zinc-blende GaP (F-43m), -0.8% biaxial strain in the (001) plane | revTPSS | conduction-band effective mass: 0.30 m_0; vs measured: GaP (F-43m): electron mass = 0.25 m_e (n-type, cyclotron mass, B along [100], pulsed-field cyclotron resonance)
B2 CsBr | DFT (LDA) | mean atomic volume: 35.2 Å³/atom